Simulation summary

crystal  symmetry  case  functional  remark  result
HfWO4(010) surface  Pmmm, no. 47  10.3 Å thick film  GGA-PBEsol  -  mean density of states in a window of roughly ±0.2 eV centred on E_F 0.656 states/eV per atom
WMo2Si6  C222, no. 21  -  r2SCAN meta-GGA  doubtful: it includes the strain energy of another functional's geometry  ΔE_f -0.37 eV atom⁻¹